Simulation summary

Compound; Symmetry; Functional; Result
Zr6RuRh5; Cmmm, orthorhombic; r²SCAN; volume 17.6 Å³ per atom
BaCa2Ga2Ge2; Immm, orthorhombic; r²SCAN; formation energy -0.69 eV per atom
YAg2O4; C2/c, monoclinic; HSE; calculated least direct gap 1.71 eV
Ni8FeS8; Fm-3m, cubic; r²SCAN; largest spin moment within a sphere 3.01 μB
namansilite (NaMnSi2O6); -; r²SCAN+U shifted to the HSE06 gap; "onset of direct absorption at 1 per μm 3.26 eV; calculated onset above band gap 0.31 eV; onset of direct absorption at 10 per μm 3.81 eV; direct absorption at 589 nm 0.00 per μm; efficiency of an ideal solar cell 0.5 μm thick by direct absorption 3.2 %"
Y2FeAl8; P4/mmm, tetragonal; r²SCAN; largest spin moment within a sphere 1.67 μB
Tl4Mg3Cl10; I4/mmm; r²SCAN+rVV10 shifted to the HSE06 gap; "onset of direct absorption at 1 per μm 5.10 eV; calculated onset above band gap 0.01 eV; onset of direct absorption at 10 per μm 5.47 eV; direct absorption at 589 nm 0.00 per μm; efficiency of an ideal solar cell 0.5 μm thick by direct absorption 0.0 %"
BaNiGa; C2/m, monoclinic; r²SCAN+rVV10; "interband ε2 (0.5 eV) 53; interband ε2 (0.75 eV) 45; interband ε2 (1 eV) 36; interband ε2 (1.25 eV) 21; interband ε2 (1.5 eV) 17; interband ε2 (2 eV) 12"
SrLa2Se4; Cmcm, orthorhombic; r²SCAN+rVV10 shifted to the HSE06 gap; "refractive index at 589 nm (along a) 2.67; refractive index at 589 nm (along b) 2.66; refractive index at 589 nm (along c) 2.60"
TaVRu; P4/nmm, tetragonal; r²SCAN; states at the Fermi level 0.57 per eV per atom
RbK2AlSb2; Ibam; r²SCAN+rVV10; "mean Bader basin volume (Rb) 32.9 Å³; mean Bader basin volume (K) 26.1 Å³; mean Bader basin volume (Al) 11.6 Å³; mean Bader basin volume (Sb) 63.9 Å³"
CaMg2BiP; P3m1, trigonal; HSE; "calculated least direct gap 1.25 eV; calculated band gap with spin-orbit coupling 0.60 eV; calculated least direct gap with spin-orbit coupling 0.67 eV"